DFT results

a shorted capacitor of wurtzite AlN (0001) between Ru(0001) electrodes, 8 cation planes thick, hcp Ru strained to fit the film, abrupt single-domain model, with 1/3 N added for each outermost cation at its top interface, polarized away from the top interface, at the interface that the polarization points away from
functional: r2SCAN+rVV10
remark: not checked against measurements
distance between the film's outermost cation plane and the first electrode plane: 2.92 Å
rumpling of the electrode's first atomic plane: 0.07 Å
Bader charge per unit area of the electrode half nearer the interface: 3.99 e/nm²
average net Bader charge of the outermost N in the film: -1.62 e
height of the film's outermost N atom relative to its last cation plane: 1.80 Å

slab of hexagonal wurtzite Zn0.67Mg0.33O(0001) in contact on both sides with the Zr-terminated surface of short-circuited ZrB2(0001) electrodes, 8 cation planes thick, ordered alloy with zigzag chains of the rarer cation, AlB2-type ZrB2 strained to fit the film, single domain, at the interface that the polarization points toward
functional: r2SCAN+rVV10
remark: not checked against measurements; an interface reacted
distance between the film's outermost cation plane and the first electrode plane: 3.17 Å
rumpling of the electrode's first atomic plane: 0.01 Å
Bader charge per unit area of the electrode half nearer the interface: 11.47 e/nm²
average net Bader charge of the outermost O in the film: -1.40 e
height of the film's outermost O atom relative to its last cation plane: 1.98 Å

a shorted capacitor of tetragonal (P4mm) PbTiO3 (001) between Cr(001) electrodes, 16 cation planes thick, ending in TiO2 below and PbO above, bcc Cr strained to fit the film, abrupt single-domain model, polarized toward the top interface, at the interface that the polarization points toward
functional: r2SCAN+rVV10
remark: not checked against measurements
distance between the film's outermost cation plane and the first electrode plane: 2.27 Å
rumpling of the electrode's first atomic plane: 0.63 Å
Bader charge per unit area of the electrode half nearer the interface: 1.85 e/nm²
average net Bader charge of the outermost O in the film: -1.25 e
height of the film's outermost O atom relative to its last cation plane: -0.02 Å

MFM capacitor at 0 V (ferroelectric: Pca21 Hf0.5Zr0.5O2 (111), both electrodes: Rh (111)), 6 cation planes thick, ordered alloy, fcc Rh strained to fit the film, abrupt single-domain model, polarization counted from cubic fluorite, with 1/2 N added for each outermost cation at its top interface, polarized away from the top interface, at the interface that the polarization points toward
functional: r2SCAN+rVV10
remark: not checked against measurements
distance between the film's outermost cation plane and the first electrode plane: 2.77 Å
rumpling of the electrode's first atomic plane: 0.18 Å
Bader charge per unit area of the electrode half nearer the interface: -0.88 e/nm²
average net Bader charge of the outermost O in the film: -1.25 e
height of the film's outermost O atom relative to its last cation plane: 0.80 Å

MFM capacitor at 0 V (ferroelectric: tetragonal P4mm PbZr0.5Ti0.5O3 (001), both electrodes: Cr (001)), 17 cation planes thick, ending in PbO, ordered alloy, bcc Cr strained to fit the film, abrupt single-domain model, at the interface that the polarization points away from
functional: r2SCAN+rVV10
remark: not checked against measurements
distance between the film's outermost cation plane and the first electrode plane: 2.47 Å
rumpling of the electrode's first atomic plane: 0.41 Å
Bader charge per unit area of the electrode half nearer the interface: 3.06 e/nm²
average net Bader charge of the outermost O in the film: -1.16 e
height of the film's outermost O atom relative to its last cation plane: 0.59 Å

a shorted capacitor of wurtzite Ga0.67Sc0.33N (0001) between Ti-ended TiC(111) electrodes, 8 cation planes thick, ordered alloy with zigzag chains of the rarer cation, rock-salt TiC strained to fit the film, single domain, at the interface that the polarization points away from
functional: r2SCAN+rVV10
remark: not checked against measurements; the electrode is strained by up to 6.3%; an interface reacted
distance between the film's outermost cation plane and the first electrode plane: 2.47 Å
rumpling of the electrode's first atomic plane: 0.08 Å
Bader charge per unit area of the electrode half nearer the interface: 10.42 e/nm²
average net Bader charge of the outermost N in the film: -1.67 e
height of the film's outermost N atom relative to its last cation plane: 1.22 Å

shorted thin-film capacitor of wurtzite-structured Ga0.67Sc0.33N(0001) with V-terminated VN(111) as top and bottom electrodes, 8 cation planes thick, ordered alloy with zigzag chains of the rarer cation, rock-salt VN strained to fit the film, single domain, at the interface that the polarization points away from
functional: r2SCAN+rVV10
remark: not checked against measurements; an interface reacted
distance between the film's outermost cation plane and the first electrode plane: 2.38 Å
rumpling of the electrode's first atomic plane: 0.10 Å
Bader charge per unit area of the electrode half nearer the interface: 9.36 e/nm²
average net Bader charge of the outermost N in the film: -1.58 e
height of the film's outermost N atom relative to its last cation plane: 1.20 Å

tetragonal PbZr0.5Ti0.5O3(001) film (space group P4mm) between two short-circuited LaO-terminated LaNiO3(001) electrodes, 17 cation planes thick, ending in (Zr,Ti)O2, ordered alloy, cubic perovskite LaNiO3 strained to fit the film, abrupt single-domain model, at the interface that the polarization points away from
functional: r2SCAN+rVV10
remark: not checked against measurements; the electrode is strained by up to 5.1%
distance between the film's outermost cation plane and the first electrode plane: 2.09 Å
rumpling of the electrode's first atomic plane: 0.07 Å
Bader charge per unit area of the electrode half nearer the interface: 1.95 e/nm²
average net Bader charge of the outermost O in the film: -1.33 e
height of the film's outermost O atom relative to its last cation plane: 0.31 Å